Calculated properties

Zn$_4$BeS$_5$ (space group I$\bar{4}$, #82) (temperature: 300) was studied in r2SCAN, where its max. principal κ$_L$ (300 K, BTE, r2SCAN) equals 18.32 W/mK, its directionally averaged lattice thermal conductivity κ$_l$ at 300 K for a monoisotopic composition (Peierls–Boltzmann equation, r2SCAN) equals 18.90 W/mK, its 4-phonon to total scattering rate ratio for heat-carrying modes (phonon BTE, r2SCAN, 300 K) equals 8.6 %, its mean free path above which phonons carry half of the heat at 300 K (Boltzmann transport, r²SCAN) equals 332.3 nm, its lattice contribution to the thermal conductivity along a at 300 K (Boltzmann transport, r2SCAN functional) equals 18.32 W/mK and its b-axis lattice thermal conductivity at 300 K from the Boltzmann transport equation with r2SCAN equals 18.32 W/mK.